Simulation summary

gallium phosphide, substitutional antimony on the gallium site (Sb_{Ga}), charge -1, spin 1/2, about C3v symmetry, nucleus: P with 3 Ga at 2.32 to 2.35 Å and 1 Sb at 2.59 Å, 2.59 Å from the atom with the most spin, mean of 3 alike
functional: HSE06
remark: the isotropic part lacks core polarization
A_iso(³¹P): 9.75 MHz
b(³¹P) (A∥ = a + 2b): 18.7 MHz